Crystal & Symmetry & Theory & Result \\
\hline
NaLa2AlS5 & Cmc21 & r2SCAN meta-GGA & size of the Al NMR quadrupolar coupling C_Q 1.49 MHz; position of the highest-frequency peak in the aluminum NQR spectrum 0.446 MHz \\
C16H24CoN2O14S2 & P-1 & r2SCAN+rVV10 & size of the Co NMR quadrupolar coupling C_Q 103 MHz; position of the highest-frequency peak in the cobalt NQR spectrum 20.6 MHz; zz component of the S electric-field-gradient tensor in its principal axis system -21.5 ×10²¹ V/m²; electric field gradient asymmetry η at the sulfur nucleus 0.84; size of the S NMR quadrupolar coupling C_Q 36.0 MHz; position of the highest-frequency peak in the sulfur NQR spectrum 20.0 MHz \\
CaLaPd2Ge4 & Amm2 & r2SCAN meta-GGA & size of the La NMR quadrupolar coupling C_Q 29.4 MHz; position of the highest-frequency peak in the lanthanum NQR spectrum 6.06 MHz \\
ZrPt2Cu2 & C2/m & r2SCAN meta-GGA & size of the Cu NMR quadrupolar coupling C_Q 4.40 MHz; position of the highest-frequency peak in the copper NQR spectrum 2.42 MHz \\
Ac3WO6Cl3 & P63/m & r2SCAN meta-GGA & size of the O NMR quadrupolar coupling C_Q 2.60 MHz; position of the highest-frequency peak in the oxygen NQR spectrum 0.706 MHz; zz component of the Cl electric-field-gradient tensor in its principal axis system -2.88 ×10²¹ V/m²; electric field gradient asymmetry η at the chlorine nucleus 0.45; size of the Cl NMR quadrupolar coupling C_Q 5.68 MHz; position of the highest-frequency peak in the chlorine NQR spectrum 2.93 MHz \\
Na2Cu2TiSe4 & C2/m & r2SCAN meta-GGA & size of the Cu NMR quadrupolar coupling C_Q 4.52 MHz; position of the highest-frequency peak in the copper NQR spectrum 2.27 MHz; zz component of the Ti electric-field-gradient tensor in its principal axis system -1.73 ×10²¹ V/m²; electric field gradient asymmetry η at the titanium nucleus 0.67; size of the Ti NMR quadrupolar coupling C_Q 10.3 MHz; position of the highest-frequency peak in the titanium NQR spectrum 2.11 MHz \\
Ag2CuAsSe4 & I-4 & r2SCAN+rVV10 & size of the As NMR quadrupolar coupling C_Q 4.02 MHz; position of the highest-frequency peak in the arsenic NQR spectrum 2.01 MHz; zz component of the Se electric-field-gradient tensor in its principal axis system 43.1 ×10²¹ V/m²; electric field gradient asymmetry η at the selenium nucleus 0.07 \\
NiTiVS4 & Cm & r2SCAN meta-GGA & size of the Ti NMR quadrupolar coupling C_Q 11.8 MHz; position of the highest-frequency peak in the titanium NQR spectrum 2.50 MHz; zz component of the V electric-field-gradient tensor in its principal axis system 1.49 ×10²¹ V/m²; electric field gradient asymmetry η at the vanadium nucleus 0.83; size of the V NMR quadrupolar coupling C_Q 1.88 MHz; position of the highest-frequency peak in the vanadium NQR spectrum 0.373 MHz \\
Mg3PdZn2 & P4/mmm & r2SCAN meta-GGA & size of the Zn NMR quadrupolar coupling C_Q 1.91 MHz; position of the highest-frequency peak in the zinc NQR spectrum 0.574 MHz \\
benitoite (BaTiSi3O9) & - & r2SCAN meta-GGA & size of the Ti NMR quadrupolar coupling C_Q 2.59 MHz; position of the highest-frequency peak in the titanium NQR spectrum 0.556 MHz; zz component of the Si electric-field-gradient tensor in its principal axis system 2.84 ×10²¹ V/m²; electric field gradient asymmetry η at the silicon nucleus 0.56 \\
Ge3N4 & I-43d & r2SCAN meta-GGA & size of the N NMR quadrupolar coupling C_Q 4.30 MHz; position of the highest-frequency peak in the nitrogen NQR spectrum 3.22 MHz \\
SrNi2Rh & R-3m & r2SCAN meta-GGA & size of the Ni NMR quadrupolar coupling C_Q 3.99 MHz; position of the highest-frequency peak in the nickel NQR spectrum 2.00 MHz; zz component of the Rh electric-field-gradient tensor in its principal axis system -2.89 ×10²¹ V/m²; electric field gradient asymmetry η at the rhodium nucleus 0.00 \\
ScZnGa & P-6m2 & r2SCAN meta-GGA & size of the Zn NMR quadrupolar coupling C_Q 14.7 MHz; position of the highest-frequency peak in the zinc NQR spectrum 4.42 MHz; zz component of the Ga electric-field-gradient tensor in its principal axis system 7.80 ×10²¹ V/m²; electric field gradient asymmetry η at the gallium nucleus 0.00; size of the Ga NMR quadrupolar coupling C_Q 32.2 MHz; position of the highest-frequency peak in the gallium NQR spectrum 16.1 MHz \\
ScZrCo2Al & Imm2 & r2SCAN meta-GGA & size of the Zr NMR quadrupolar coupling C_Q 19.1 MHz; position of the highest-frequency peak in the zirconium NQR spectrum 5.57 MHz; zz component of the Co electric-field-gradient tensor in its principal axis system -0.73 ×10²¹ V/m²; electric field gradient asymmetry η at the cobalt nucleus 0.97; size of the Co NMR quadrupolar coupling C_Q 7.39 MHz; position of the highest-frequency peak in the cobalt NQR spectrum 1.42 MHz \\
TlCdZrF7 & Cmcm & r2SCAN meta-GGA & size of the Zr NMR quadrupolar coupling C_Q 9.98 MHz; position of the highest-frequency peak in the zirconium NQR spectrum 2.91 MHz \\
La2NiPt3P4 & P-4m2 & r2SCAN meta-GGA & size of the Ni NMR quadrupolar coupling C_Q 1.99 MHz; position of the highest-frequency peak in the nickel NQR spectrum 0.997 MHz \\
VNi2Pd & I4/mmm & r2SCAN meta-GGA & size of the Ni NMR quadrupolar coupling C_Q 0.761 MHz; position of the highest-frequency peak in the nickel NQR spectrum 0.431 MHz; zz component of the Pd electric-field-gradient tensor in its principal axis system -9.42 ×10²¹ V/m²; electric field gradient asymmetry η at the palladium nucleus 0.04; size of the Pd NMR quadrupolar coupling C_Q 150 MHz; position of the highest-frequency peak in the palladium NQR spectrum 45.1 MHz \\
RbGdCuSe3 & Cmcm & r2SCAN+rVV10 & size of the Gd NMR quadrupolar coupling C_Q 145 MHz; position of the highest-frequency peak in the gadolinium NQR spectrum 72.7 MHz; zz component of the Cu electric-field-gradient tensor in its principal axis system 3.44 ×10²¹ V/m²; electric field gradient asymmetry η at the copper nucleus 0.38; size of the Cu NMR quadrupolar coupling C_Q 18.3 MHz; position of the highest-frequency peak in the copper NQR spectrum 9.36 MHz \\
CrAsS3 & Pnma & r2SCAN+rVV10 & size of the As NMR quadrupolar coupling C_Q 129 MHz; position of the highest-frequency peak in the arsenic NQR spectrum 64.3 MHz \\
RaSrMgWO6 & F-43m & r2SCAN meta-GGA & size of the O NMR quadrupolar coupling C_Q 0.912 MHz; position of the highest-frequency peak in the oxygen NQR spectrum 0.246 MHz \\
C12H26Cl2N2O4Pd & P-1 & r2SCAN+rVV10 & size of the Cl NMR quadrupolar coupling C_Q 32.1 MHz; position of the highest-frequency peak in the chlorine NQR spectrum 16.1 MHz \\
ScTi2V & P4/mmm & r2SCAN meta-GGA & size of the Ti NMR quadrupolar coupling C_Q 0.770 MHz; position of the highest-frequency peak in the titanium NQR spectrum 0.165 MHz; zz component of the V electric-field-gradient tensor in its principal axis system 1.21 ×10²¹ V/m²; electric field gradient asymmetry η at the vanadium nucleus 0.00; size of the V NMR quadrupolar coupling C_Q 1.53 MHz; position of the highest-frequency peak in the vanadium NQR spectrum 0.327 MHz \\
KLi6RuO6 & R-3m & r2SCAN meta-GGA & size of the Li NMR quadrupolar coupling C_Q 0.198 MHz; position of the highest-frequency peak in the lithium NQR spectrum 0.102 MHz; zz component of the Ru electric-field-gradient tensor in its principal axis system 1.53 ×10²¹ V/m²; electric field gradient asymmetry η at the ruthenium nucleus 0.00; size of the Ru NMR quadrupolar coupling C_Q 17.0 MHz; position of the highest-frequency peak in the ruthenium NQR spectrum 5.10 MHz \\
CoB2S4O16 & P21/c & r2SCAN+U & size of the B NMR quadrupolar coupling C_Q 0.467 MHz; position of the highest-frequency peak in the boron NQR spectrum 0.246 MHz \\
LaNiGaN & P4/nmm & r2SCAN meta-GGA & size of the Ni NMR quadrupolar coupling C_Q 1.36 MHz; position of the highest-frequency peak in the nickel NQR spectrum 0.682 MHz; zz component of the Ga electric-field-gradient tensor in its principal axis system -5.60 ×10²¹ V/m²; electric field gradient asymmetry η at the gallium nucleus 0.00; size of the Ga NMR quadrupolar coupling C_Q 23.1 MHz; position of the highest-frequency peak in the gallium NQR spectrum 11.6 MHz \\
Sr2Pt4ZnAs3 & P-4m2 & r2SCAN meta-GGA & size of the Zn NMR quadrupolar coupling C_Q 7.60 MHz; position of the highest-frequency peak in the zinc NQR spectrum 2.28 MHz \\
LiGaI4 & P21/c & r2SCAN+rVV10 & size of the Ga NMR quadrupolar coupling C_Q 8.37 MHz; position of the highest-frequency peak in the gallium NQR spectrum 4.81 MHz \\
Li2ZrWN4 & Pmn21 & r2SCAN meta-GGA & size of the Zr NMR quadrupolar coupling C_Q 17.3 MHz; position of the highest-frequency peak in the zirconium NQR spectrum 5.18 MHz; zz component of the W electric-field-gradient tensor in its principal axis system 27.4 ×10²¹ V/m²; electric field gradient asymmetry η at the tungsten nucleus 0.49 \\
InAlTeO6 & P-31c & r2SCAN meta-GGA & size of the O NMR quadrupolar coupling C_Q 6.55 MHz; position of the highest-frequency peak in the oxygen NQR spectrum 1.75 MHz \\
Sr2ZrIrO6 & I4/m & r2SCAN meta-GGA & size of the Zr NMR quadrupolar coupling C_Q 0.681 MHz; position of the highest-frequency peak in the zirconium NQR spectrum 0.204 MHz \\
ZrNbTe4 & P2/m & r2SCAN+rVV10 & size of the Nb NMR quadrupolar coupling C_Q 52.0 MHz; position of the highest-frequency peak in the niobium NQR spectrum 8.59 MHz \\
Na2PtH4 & I4/mmm & r2SCAN meta-GGA & size of the H NMR quadrupolar coupling C_Q 0.082 MHz; position of the highest-frequency peak in the hydrogen NQR spectrum 0.061 MHz \\